Computed values

GLLB-SC run on Sn3Si2GeN8 in Cm finished: hole effective mass (harmonic mean over directions) = 0.817 m_e
WC+SOC run on YCaSe2 in P4/mmm, S_Se center (next to 4 Ca and 2 Y), 25% S substitution finished: N(E) within ~0.4 eV of EF = 0.316 states/eV per atom
r²SCAN run on In3Te2 in R-3m, (11-20) surface, slab thickness = 8.6 Å finished: workfunction = 4.30 eV
rVV10 run on Nb2Pt3S6Se4 in P3m1 finished: N(E) within ~0.4 eV of EF = 0.357 states/eV per atom
r²SCAN run on GaRhRuZr in F-43m, (110) surface, slab thickness = 11.0 Å finished: N(E) within ~0.2 eV of EF = 0.462 states/eV per atom
r²SCAN+rVV10 run on BiSc6Se3 in P2_1/m, (100) surface, slab thickness = 10.0 Å finished: workfunction = 3.11 eV
PET-OMAD-S (machine-learned potential) run on Ni3Ti-type Pt3Ti, Au_Pt center (site 1 of 2), 1-in-24 replacement finished: ΔE_sub = 0.86 eV
HSE06+D3 run on LaH2I in R-3m, nanosheet, number of layers: 1 (remark: doubtful: two programs disagree under rVV10) finished: hole effective mass (harmonic mean over directions) = 0.993 m_e
r²SCAN run on Ca4MgIn3 in R-3m, Si substituting for In (14-fold site), 1 in 12 finished: ΔE_sub = 0.55 eV
GGA-PBEsol run on A15 PdV3, Ir_V center, 1-in-24 replacement finished: ΔE_sub = -0.75 eV
GGA-PBEsol run on Al6Pt2Ti3Ta in P3m1 finished: V/N = 15.3 Å^3/atom
HSE run on Cu2HgSnTe4 in I-42m, Mo substituting for Hg, 1 in 4 (remark: doubtful) finished: total spin magnetic moment of the cell = 2 μB
LDA run on A15 Mo3Al in Pm-3n, Sn substituting for Al, 1 in 8 finished: N(E) within ~0.4 eV of EF = 0.468 states/eV per atom
AM05 run on PtCoFe in P-6m2, (11-20) surface, slab thickness = 4.1 Å (remark: doubtful: it includes the strain energy of another functional's geometry) finished: surface energy γ = 2.38 J/m²
optPBE-vdW run on V2NbTaO6 in R3, Mo_V center (site 1 of 2), 1-in-8 replacement (remark: doubtful: it includes the strain energy of another functional's geometry) finished: ΔE_sub = 1.63 eV
WC run on GaRu3Sc4 in R-3m (remark: doubtful: it includes the strain energy of another functional's geometry) finished: E_form = -0.63 eV per atom